First-principles data

r²SCAN+rVV10 with HSE06 band edges gives the W0.5Mo0.5Se2/HfS2 vdW heterojunction a conduction band lineup (top layer measured from the bottom layer) of 1.168 eV.
r²SCAN+rVV10 with HSE06 band edges predicts that the Sb2Te3/PtSTe vdW heterojunction has a conduction band lineup (top layer measured from the bottom layer) of -0.626 eV.